Compound	Space group	Functional	Plasma frequency [eV]	Rms Fermi velocity [×10⁵ m/s]	Resistivity times mean free path [×10⁻¹⁶ Ω m²]	Lowest plasma frequency [eV]	Highest plasma frequency [eV]	Resistivity times mean free path along best axis [×10⁻¹⁶ Ω m²]
Ca3Mg7Cu4	C2/m	r2SCAN	4.62	6.07	15.2	3.73	5.50	11.3
Ca3AgIn2	Cmmm	r2SCAN	5.45	7.85	13.8	5.12	5.81	11.7
Ta3Au2	I4/mmm	r2SCAN	4.13	4.23	13.0	3.14	4.55	10.9
Zn11AlSn	C2/m	r2SCAN	6.63	9.72	11.8	6.12	7.27	10.3
Pt6Bi2P	C2/m	r2SCAN	3.95	3.96	13.5	3.30	4.46	10.1
La3Ag2Zn	P4/mmm	r2SCAN	3.93	4.78	16.6	3.03	4.31	14.6
ordered Mg0.25Zn0.75Al3	P4/mmm	r2SCAN	9.85	13.0	6.95	9.22	10.14	6.58
La4GeTeSe2	P2/m	r2SCAN+rVV10	3.45	5.79	24.9	3.15	3.72	22.4
Ca2PtAuAl4	Amm2	r2SCAN	4.73	6.85	16.0	4.06	5.34	13.6
LaAuSi	Immm	r2SCAN	2.41	4.26	40.8	2.36	2.48	34.5
Pt2RhSb	Cmmm	r2SCAN	3.42	4.83	21.7	2.71	4.05	17.3
Ba2ZnSi	P2_1/m	r2SCAN	1.06	2.32	111	0.92	1.26	88.2
MgPdSi2	P2_1/m	r2SCAN	5.40	9.09	15.7	2.66	6.44	11.0
Ca2NiP2	C2/m	r2SCAN	2.57	3.57	29.9	0.93	3.94	14.4
BaCa3Ir	P63/mmc	r2SCAN	2.27	3.74	39.6	1.83	2.95	24.1
NiCu2Sn4	C2/m	r2SCAN	6.08	8.99	12.5	5.62	6.45	11.6